Calculated properties

| Formula | Case | Method | Result |
|---|---|---|---|
| clean Co(0001) surface | reaction Mo(NtBu)2(NMe2)2 → Mo(NtBu)(NMe2)2* + NtBu* (Mo(NtBu)2(NMe2)2 = bis(tert-butylimido)bis(dimethylamido)molybdenum), slab cell with a surface area of 1.47 nm² | r²SCAN+rVV10 | Bader partial charge on the reacting Co atom in the transition-state structure 0.26 e; Bader partial charge on the reacting Mo atom in the transition-state structure 1.64 e; Bader partial charge on the reacting N atom in the transition-state structure -1.18 e |
| CoSi2(111) terminating in a Si-Co-Si sandwich layer, without adsorbates | reaction [C4H9S]* + HfCl4 → Cl* + [C4H9S]HfCl3 at a full inhibitor layer of butanethiol (bound by BuSH → C4H9S* + H*; 3.6 per nm²), less one molecule per cell,, slab cell with a surface area of 1.10 nm² | r²SCAN+rVV10 | Bader partial charge on the reacting Co atom in the transition-state structure -1.17 e; Bader partial charge on the reacting S atom in the transition-state structure -0.66 e; Bader partial charge on the reacting Hf atom in the transition-state structure 2.21 e; Bader partial charge on the reacting Cl atom in the transition-state structure -0.77 e |